First-principles data

We ran GGA-PBEsol on Ni4HfZrSi4 (Cmmm) and found that its atomic volume is 13.3 A^3/atom.
We ran MACE-MPA-0 (machine-learned potential) on CSiO<sub>4</sub> (P321) and found that its softest optical mode frequency at q = 0 (negative if unstable) is -328.9 1/cm.
When Au<sub>2</sub>GaAl<sub>3</sub> (Pmmm) (pressurized to 9 GPa) is calculated with GGA-PBE, the mean density of states in a window of roughly ±0.2 eV centred on E<sub>F</sub> is 0.371 states/eV per atom.
We ran LAK on K<sub>5</sub>Cl<sub>4</sub>I (R-3m) (pressurized to 2 GPa) and found that its calculated energy band gap is 4.26 eV.
When β1-trinickel silicide is calculated with GGA-PBE (remark: doubtful), the mean density of states in a window of roughly ±0.2 eV centred on E<sub>F</sub> is 0.480 states/eV per atom.
In experiments on PbZrO3 (Pm-3m), the C11 is 180 GPa (cubic perovskite, single crystal, paraelectric phase, just above Tc, slightly clamped, Brillouin light scattering) and the C44 is 71.3 GPa (cubic perovskite, single crystal, paraelectric phase, about 151 K above the antiferroelectric transition, Brillouin light scattering). When cubic PbZrO3 (Pm-3m) is calculated with GGA-PBE, the Voigt–Reuss–Hill shear modulus is 77.92 GPa, the Young's modulus E in the Hill approximation is 200.5 GPa, the C<sub>11</sub> is 294.6 GPa, the C<sub>12</sub> is 87.31 GPa and the C<sub>44</sub> is 64.29 GPa.
We ran GGA-PBE on Sc<sub>5</sub>AlN<sub>6</sub> (P4/mmm) (remark: doubtful: so small a gap may close between the k-points) and found that its calculated energy band gap is 0.02 eV.
We ran GGA-PBEsol on AlBNSb (R3m) (lattice parameters set to AlBNAs values) and found that its mean density of states in a window of roughly ±0.2 eV centred on E<sub>F</sub> is 0.143 states/eV per atom.